YAl3N4 (space group Cm, monoclinic), manganese substitutional on yttrium, ordered alloy by HSE06 (remark: less sure for a partly filled d or f shell; the host's gap may be too narrow; this method missed its lab check) => E(+2/+1) - E_VBM 0.63 eV, E_CBM - E(+2/+1) 3.11 eV, E(+1/0) - E_VBM 1.29 eV, E_CBM - E(+1/0) 2.45 eV, E(0/-1) - E_VBM 2.10 eV, E_CBM - E(0/-1) 1.64 eV
4H-SiC (space group P6_3mc), (H(i)–H(i)) defect complex, net spin 1 μB at charge -1 and 0 μB at charge -2 by DD-r²SCAN (remark: one charge is never the lowest (negative U); the pair isn't bound at some charges; such values missed their lab check) => E_em^vert (e⁻ capture, initial q = -1) 1.03 eV, E_opt (vertical), electron photoionization to the conduction band from charge -2 2.43 eV, vertical optical emission energy, defect to valence band, charge -2 before capture 1.08 eV, optical ionization energy (vertical) for hole detrapping from charge -1 2.47 eV
diamond cubic Si (space group Fd-3m), Cd on Si's site, charge +1, spin 3/2, about Td symmetry, nucleus: Si with 4 Si at 2.35 Å, 7.72 Å from the atom with the most spin, mean of 12 alike by HSE06 (remark: the isotropic part lacks core polarization) => ²⁹Si principal hyperfine coupling constant (smallest in magnitude) -0.75 MHz, middle principal silicon-29 HFC value by magnitude -0.88 MHz, ²⁹Si principal hyperfine coupling constant of largest magnitude -3.17 MHz
clean Mo(110) surface, C atom (in C4H4S; bonded to H and C, and to 3 Mo of the surface) of reacted thiophene (rearranged), coverage 0.89 per nm² by PBEsol ΔSCF on r²SCAN+rVV10 geometries (remark: not checked against measurements; other products may be lower) => core-level C 1s binding-energy shift (relative to C bonded to H, C and S in gaseous thiophene, after adding the adsorbate-free surface's work function) -2.06 eV